According to r2SCAN+D3(BJ), rhombohedral ordered InTe0.5Se0.5 [R3m] has a theoretical band gap of 0.52 eV.

According to GW (G₀W₀@PBE), YScO3 [P3m1] (on the lattice of InScO3) has a theoretical band gap of 5.88 eV. Experimentally, YScO3 (amorphous) has a band gap of 6.0 eV (film).

At the rev-vdW-DF2 level, orthorhombic NbVN2 [Pmma] (under biaxial strain of +1.5% in the (010) plane, other dimensions fixed) shows a density of states within about 0.2 eV of the Fermi level of 0.313 states/eV per atom.

At the PBE level, trigonal Ti2HfCN2 [P3m1] (ε_biax = -1% in the (0001) plane) shows a strain normal to the (0001) plane of 0.626 %.

According to PBE, delafossite AgTaN2 (ε_biax = +2% in the (0001) plane) has a mean electron mass of 0.38 electron masses.

According to GFN1-xTB (tight binding), orthorhombic GeSi2 [Imm2] (ε_biax = +1.6% in the (001) plane) has a lowest optical phonon at the zone centre (negative if imaginary) of 88.52 cm⁻¹.

At the EAM (force field) level, W3Mo2 [Fmmm] (+1% biaxial strain in the (001) plane) shows a volume of 16.0 Å³ per atom.

According to MACE-MPA-0 (machine-learned potential), tetragonal La2YAl3O9 [P4/mmm] has an energy of formation of -3.42 eV per atom.

At the PBE+U level, CsTlCrO3 [Cmcm] shows a net moment of 0.00 μB per atom.

According to LDA, cubic MnFe2Ge [Fm-3m] has a volume of 10.7 Å³ per atom.

At the PBEsol level, orthorhombic ordered Sn0.25Si0.75O2 [Immm] (ε_biax = -1.5% in the (010) plane) shows a static permittivity of 13.6.

At the rev-vdW-DF2 level, orthorhombic CuGaO2 [Cmc2_1] (uniaxial strain ε = +1.6% along [001]) shows a theoretical band gap of 0.00 eV. When unstrained CuGaO2 (phase not stated) is measured, the optical gap is 3.6 eV (direct absorption edge, at F and L points).

According to rev-vdW-DF2, In2PI [P-6m2] (at 1 GPa) has a hole mass (harmonic mean over directions) of 0.743 m_e.

At the PBE level, GeSi5N8 [I-4] (+1.5% biaxial strain in the (100) plane) shows an energy relative to the unstrained cell of 4.802 meV/atom and a mean in-plane stress, positive in tension of 5.235 GPa.

According to r2SCAN, monoclinic La2Si2O7 [P2_1/m] (ε_biax = +0.5% in the (001) plane) has a static permittivity of 10.9.

At the GFN1-xTB (tight binding) level, rhombohedral InB3N2As2 [R3m] (cell parameters taken from GaB3N2As2) shows a density of states within about 0.2 eV of the Fermi level of 0.087 states/eV per atom.